transition-state theory on r²SCAN+rVV10 predicts that the reaction benzaldehyde → C7H6O* (in which the surface's O-Si bond parts) on amorphous SiO2 with 4.1 OH per nm² (1.45 nm² cell, gas at 10 Pa) (remark: this method missed its lab check on sticking probabilities; one patch of a glass that a learned potential made; the slab has a lower form) has an Arrhenius parameter E_a for the rate constant from the adsorbed state at 250 °C of 2.03 eV, a log10 of the frequency factor for reaction of the adsorbed molecule in s⁻¹ at 250 °C of 12.4, a log10 of the rate constant from the adsorbed state in s⁻¹ at 250 °C of -7.1, a log10 of the reverse rate constant in s⁻¹ at 250 °C of -6.2 and a log10 of the probability of reaction per gas-surface collision at 250 °C of -13.8.

transition-state theory on rev-vdW-DF2//r²SCAN+rVV10 predicts that the reaction [C3H7O]* + HfCp(NMe2)3 → NMe2* + [C3H7O]Hf(C5H5)(NMe2)2 (HfCp(NMe2)3 = (cyclopentadienyl)tris(dimethylamido)hafnium) at a full inhibitor layer of isopropanol (bound by iPrOH + OH* → C3H7O* + H2O; 5.0 per nm²), less one molecule per cell, on amorphous HfO2 with 6.7 OH per nm² (1.19 nm² cell, gas at 10 Pa) (remark: not checked against measurements; from a constrained structure, not a true saddle; one patch of a glass that a learned potential made; with estimated vibrations) has an Arrhenius parameter E_a for the rate constant from the adsorbed state at 250 °C of 4.37 eV, a log10 of the rate constant from the adsorbed state in s⁻¹ at 250 °C of -34.0 and a log10 of the probability of reaction per gas-surface collision at 250 °C of -48.1.

transition-state theory on r²SCAN+rVV10 predicts that the reaction Ru(EtCp)2 → C14H17Ru* + H* (by C-H scission; Ru(EtCp)2 = bis(ethylcyclopentadienyl)ruthenium) at a full inhibitor layer of acetic acid (bound by AcOH → C2H3O2* + ½ H2; 7.6 per nm²), less one molecule per cell, on Ru (0001), bare (1.57 nm² supercell, gas pressure 10 Pa) (remark: not checked against measurements; with estimated vibrations) has an Arrhenius parameter E_a for the rate constant from the adsorbed state at 250 °C of 0.77 eV, a log10 of the frequency factor for reaction of the adsorbed molecule in s⁻¹ at 250 °C of 12.8, a log10 of the rate constant from the adsorbed state in s⁻¹ at 250 °C of 5.4, a log10 of the reverse rate constant in s⁻¹ at 250 °C of 7.1 and a log10 of the probability of reaction per gas-surface collision at 250 °C of -7.6.

transition-state theory on rev-vdW-DF2//r²SCAN+rVV10 gives the reaction O-H* + Ru(acac)3 → O-Ru(acac)2* + Hacac (Ru(acac)3 = tris(acetylacetonato)ruthenium) on OH- and NH-terminated β-Si₃N₄(0001) (6.0 OH/nm², 6.0 NH/nm²) (1.50 nm² supercell, gas pressure 10 Pa) (remark: this method missed its lab check on sticking probabilities; a lower, reacted state exists; the saddle covers only part of the step; the slab has a lower form) an Arrhenius parameter E_a for the rate constant from the adsorbed state at 250 °C of 1.10 eV, a log10 of the rate constant from the adsorbed state in s⁻¹ at 250 °C of 1.3, a log10 of the reverse rate constant in s⁻¹ at 250 °C of 4.2 and a log10 of the probability of reaction per gas-surface collision at 250 °C of -11.9.

transition-state theory on r²SCAN+rVV10 predicts that the reaction Hf(OiPr)4 → C12H27HfO4* + H* (by C-H scission; Hf(OiPr)4 = tetraisopropoxohafnium) at a full inhibitor layer of acetic acid (bound by AcOH → C2H3O2* + ½ H2; 7.4 per nm²) on W (110), bare (1.48 nm² supercell, gas pressure 10 Pa) (remark: not checked against measurements; from a constrained structure, not a true saddle; the inhibitors move aside, over an unknown barrier; with estimated vibrations) has an Arrhenius parameter E_a for the rate constant from the adsorbed state at 250 °C of 4.01 eV, a log10 of the frequency factor for reaction of the adsorbed molecule in s⁻¹ at 250 °C of 9.6, a log10 of the rate constant from the adsorbed state in s⁻¹ at 250 °C of -29.0 and a log10 of the probability of reaction per gas-surface collision at 250 °C of -41.3.

transition-state theory on optB88-vdW//r²SCAN+rVV10 predicts that the reaction [C4H9O3P]H* + Hf(NMe2)4 → [C4H9O3P]Hf(NMe2)3* + HNMe2 (Hf(NMe2)4 = tetrakis(dimethylamido)hafnium) at a full inhibitor layer of butylphosphonic acid (bound by BuPO3H2 + OH* → PC4H10O3* + H2O; 5.4 per nm²) on amorphous Al2O3 with 7.2 OH per nm² (1.11 nm² cell, gas at 10 Pa) (remark: not checked against measurements; from a constrained structure, not a true saddle; one patch of a glass that a learned potential made; the reference layer relaxed to a lower form; the slab has a lower form; the top may be a constrained point on the way into the layer; with estimated vibrations) has an Arrhenius parameter E_a for the rate constant from the adsorbed state at 250 °C of 1.01 eV, a log10 of the rate constant from the adsorbed state in s⁻¹ at 250 °C of 0.2 and a log10 of the probability of reaction per gas-surface collision at 250 °C of -11.0.

transition-state theory on rev-vdW-DF2//r²SCAN+rVV10 gives the reaction MoCp2H2 → MoH(C5H5)2* + H* (MoCp2H2 = bis(cyclopentadienyl)dihydridomolybdenum) on Co (0001), bare (0.84 nm² supercell, gas pressure 10 Pa) (remark: this method missed its lab check on sticking probabilities; crowded by its periodic images; the adsorbed molecule has a nearly broken bond) an Arrhenius parameter E_a for the rate constant from the adsorbed state at 250 °C of 0.32 eV and a log10 of the rate constant from the adsorbed state in s⁻¹ at 250 °C of 9.8.